compound; system; theory; remark; mean optical permittivity
polar orthorhombic (Pca21) ZrO2 with Tm on 6.25% of the cation sites and compensating vacancies on 1.56% of the O sites; stress-free, one quasi-random Zr30Tm2O63 cell; DFT-LDA; not checked against measurements; 5.41
Ca/W co-substituted Pca2₁ HfO2 (Ca on 6.25% of cation sites, W on 6.25% of cation sites); stress-free, one quasi-random Hf28Ca2W2O64 cell; r2SCAN meta-GGA; not checked against measurements; 4.79